First-principles data

We ran r²SCAN+rVV10 on Ni_5 adsorbed on pristine β-Mo2N(001) (lowest-energy isomer identified, without surface reaction) (remark: this method missed its lab check; rests on an intact structure that is metastable against reacting with the surface; the slab's magnetism may be an artefact; the flat form isn't level) and found that its fragmentation energy, N → 3 + 2 atoms, both fragments adsorbed is 0.57 eV.